Computed values

Calculations on Hg replacing In (HgIn) in rhombohedral LiInPb$_2$O$_6$ (space group R3) (site fraction 1/4) with DFT (r2SCAN) yield a total spin moment m$_s$ of the cell of 1 μB and a highest spin magnetic moment among all atomic sites of 0.171 μB.
With DFT-PBEsol, we obtain for monoclinic Cu$_2$ZnSiO$_4$ (space group C2/m) an effective mass of electrons of 0.52 m0.
Calculations on trigonal Ti$_2$V$_4$W$_3$ (11$\bar{2}$0) (space group P$\bar{3}$m1) (8.7 Å thick film) with hybrid DFT (HSE06) yield a vacuum work function of 4.84 eV.
With DFT-PBEsol, we obtain for orthorhombic Ba$_2$PtAuAl$_4$ (010) (space group Amm2) (4.3 Å thick film) a density of states within about 0.2 eV of the Fermi energy of 0.634 states/eV per atom.
With DFT (r2SCAN), we obtain for a neutral missing Ni atom (VNi) in cubic NiGaSn (space group F$\bar{4}$3m) (supercell size: 24 atoms) an average outward displacement of the defect's nearest neighbors of -0.019 Å and a max. displacement of host atoms of 0.117 Å.
Calculations on tetragonal Cd$_5$S$_2$Se$_3$ (100) (space group I$\bar{4}$m2) (4.2 Å thick film) with hybrid DFT (HSE06) yield an average nearest-neighbour interatomic distance of 2.519 Å, a distance between the top and bottom atomic planes of the slab of 2.914 Å and a minimum distance between any two atoms of 2.453 Å.
With DFT (LDA), we obtain for a film, in (001) orientation, of Y$_2$Sb (~8 Å thick, outermost Y replaced by Er) a density of states within about 0.2 eV of the Fermi energy of 2.209 states/eV per atom, a degree of spin polarisation around E$_F$ of -74.00 % and a highest spin magnetic moment among all atomic sites of 2.511 μB.
Calculations on orthorhombic Ca$_6$Pt$_5$Ag (space group Cmmm) with PET-OMat-S (machine-learned potential) yield a lowest zone-centre optic mode frequency (negative when imaginary) of 21.09 cm^-1.
Calculations on tetragonal Co$_2$NiAl (100) (space group I$\bar{4}$m2) (7.3 Å thick film) with DFT (r2SCAN) (remark: doubtful) yield a vacuum work function of 4.69 eV.
With DFT-PBEsol, we obtain for a film, in (10$\bar{1}$0) orientation, of Ca$_3$PtAl$_3$Sn$_2$ (with a thickness of about 12 Å, orientation given in the ordered crystal's own axes) a density of states within about 0.2 eV of the Fermi energy of 0.494 states/eV per atom.
With mBEEF, we obtain for trigonal Ta$_3$Nb$_2$CrC$_6$ (space group P3m1) a density of states within about 0.4 eV of the Fermi energy of 0.306 states/eV per atom, a degree of spin polarisation around E$_F$ of -4.43 % and a highest spin magnetic moment among all atomic sites of 2.531 μB.
With hybrid DFT (HSE06), we obtain for tetragonal cadmium indium oxide (space group I4$_1$/amd) a theoretical largest gap near E$_F$ of 2.541 eV and a theoretical energy of the lowest unoccupied state relative to the highest occupied state of 2.541 eV.
Calculations on Cd replacing Mg (CdMg) in orthorhombic YbMgSi (space group Pnma) (site fraction 1/8) with DFT-PBEsol yield a density of states within about 0.4 eV of the Fermi energy of 4.753 states/eV per atom.
Calculations on hexagonal CaAu$_2$In (10$\bar{1}$0) (space group P6$_3$/mmc) (4.1 Å thick film) with r2SCAN+SOC (remark: doubtful: it includes the strain energy of another functional's geometry) yield a surface energy σ of 1.04 J/m^2.
With DFT-PBEsol, we obtain for monoclinic AgCu$_3$Au$_4$Sn$_4$ (010) (space group C2/m) (19.6 Å thick film) a vacuum work function of 4.62 eV.
With WC, we obtain for the (110) surface of Zr8N3O2 (space group C2/m) (11.0 Å film) a theoretical band gap E$_g$ of 0.00 eV.
With DFT-PBEsol, we obtain for the (010) surface of Pb3S2Se (space group P21/m) (6.0 Å film) a conduction band minimum below the vacuum level of 3.01 eV.
With HSE06+D3(BJ), we obtain for monoclinic In$_2$Sb$_2$TeS$_5$ (space group Cm) an effective mass of electrons of 0.35 m0.
Calculations on tetragonal Ti$_2$VGe$_2$ (space group P4/mbm) with DFT-PBEsol yield a formation energy of -0.63 eV atom⁻¹.
With DFT-PBEsol, we obtain for monoclinic Ti$_6$C$_3$N$_2$ (110) (space group C2/m) (4.3 Å thick film) a surface energy σ of 3.04 J/m^2.
Calculations on orthorhombic Nb$_3$VSe$_8$ (space group Imm2) with HSE06+D3(BJ) yield a highest spin magnetic moment among all atomic sites of 1.729 μB.
Calculations on S replacing O (SO) in orthorhombic HHgOF (space group P2$_1$2$_1$2$_1$) (site fraction 1/8) with r2SCAN+D3(BJ) yield a ΔE$_{sub}$ of 1.10 eV.
Calculations on triclinic Sc$_2$AsPS$_8$ (space group P1) with rev-vdW-DF2 yield a volume per atom of 22.1 Å3/atom.
Calculations on a film, in (100) orientation, of BaGaAlTe$_4$ (~8 Å thick, indexed on the ordered crystal's axes, outermost Te replaced by S) with DFT (r2SCAN) yield a theoretical direct band gap of 2.625 eV.